## Hg3Zn3Se2S2Te2 in Cm, #8
r2SCAN results
harmonic mean of the directional hole effective masses: 0.133 m0
formation energy referenced to the Cm phases of Hg3Zn3Se4Te2 and Hg3Zn3S4Te2: -6.794 meV per atom

## Ti4InSnC2 in P-6m2, (11-20) surface, 4.7 Å film
HSE06 results
density of states N(E) averaged over approximately EF ± 0.2 eV: 0.495 states/eV per atom